DFT results

Q: What does r2SCAN give for ZrNiBeB in Cmcm?
A: The E_form is -0.49 eV per atom.